First-principles data

formula  space group  system  functional  remark  result
Cu3Sc2InO6  #12  -  MACE-MPA-0 (machine-learned potential)  -  energy of formation -2.07 eV per atom
Ge2Te2S  #36  -  GGA-PBEsol  -  energy of formation -0.11 eV per atom
Pb3CdS2Te2  Pm  -  vdW-DF2  -  energy of formation -0.53 eV per atom
NaRhS2  #164  (11-20) face, slab thickness = 9.0 Å  HSE12s  doubtful: it includes the strain energy of another functional's geometry  surface energy 1.13 J/m²
hexagonal Pd2Ge  -  -  HISS+SOC  -  density of states within about 0.4 eV of the Fermi level 0.170 states/eV per atom
strontium selenate  #88  (001) face, slab thickness = 12.1 Å  GGA-PBEsol  -  surface energy 0.40 J/m²
PbCdBr2I2  #12  two-dimensional crystal, 4 ML  PET-MAD-S 1.6+D3(BJ) (machine-learned potential)  -  cleavage energy 0.18 J/m²
Sc2AsS  #166  (10-10) face, slab thickness = 10.8 Å  HSE  -  density of states within about 0.2 eV of the Fermi level 0.330 states/eV per atom
Ta3W13  Amm2  -  GGA-PBEsol  -  density of states within about 0.4 eV of the Fermi level 0.398 states/eV per atom
Sn3Ge2Si  #119  (100) face, 8.6 Å slab, dangling bonds saturated with H  LDA  -  electron affinity 3.58 eV
Hf2ZrTiS8  #156  neutral S monovacancy (site 6 of 8), vs. pure elements, 36 atoms/cell  HSE06+D3(BJ)  doubtful: it includes the strain energy of another functional's geometry  defect formation energy 2.09 eV
Pd2AuIn2  -  (100) thin film, approximately 11 Å thick, indexed in the ordered unit cell, with Sb on the outermost In sites  GGA-PBEsol  -  work function 4.64 eV
Sr3Ga4  #71  -  GGA-PBEsol  -  density of states within about 0.2 eV of the Fermi level 0.679 states/eV per atom; shear modulus (Hill average) 23.03 GPa; Young's modulus (Hill average) 57.17 GPa; Poisson's ratio (Hill average) 0.241; longitudinal speed of sound in a polycrystal 3.832 km/s; transverse speed of sound in a polycrystal 2.238 km/s
ordered Sn0.0625Ge0.75Si0.1875  #156  Al substituting for Si (site 2 of 3), 1/9 substitution  LDA  doubtful: it includes the strain energy of another functional's geometry  substitution energy 0.19 eV
Pu2Ni2In  #127  (100) face, slab thickness = 3.5 Å  MACE-MPA-0 (machine-learned potential)  not the ground state  surface energy 1.10 J/m²
La2PdIn2  #12  -  r²SCAN  -  energy of formation -0.72 eV per atom
Ti2C  Pnma  (100) surface, 14.9 Å film  LDA  -  work function 2.70 eV
La2InGa4Al3  P-4m2  Zn substituting for Ga (site 1 of 3), 1 in 12  r²SCAN  -  density of states within about 0.4 eV of the Fermi level 0.389 states/eV per atom
Co3Ag2Al  #12  (100) face, slab thickness = 4.1 Å  r²SCAN  -  density of states within about 0.2 eV of the Fermi level 0.674 states/eV per atom; spin polarisation near the Fermi level -50.98 %; largest spin moment on one atom 1.960 μB
Zr4Sn2CN  #164  -  GGA-PBEsol  -  lowest optical phonon at the zone centre (negative if imaginary) 68.06 cm⁻¹
arsenic triselenide  #12  vanadium substituting for As (3-fold site), 1/12 substitution  LDA  -  net spin moment of the cell 2 μB; largest spin moment on one atom 1.724 μB
B4PAs2Sb  #8  -  HSE  -  calculated widest gap near the Fermi level 1.389 eV; calculated gap between filled and empty levels 1.389 eV
Co2ZrSi2  #139  Hf substituting for Co, 1/10 substitution  TM  -  density of states within about 0.4 eV of the Fermi level 0.548 states/eV per atom
CaMg3  #194  -  GGA-PBEsol  -  density of states within about 0.2 eV of the Fermi level 0.628 states/eV per atom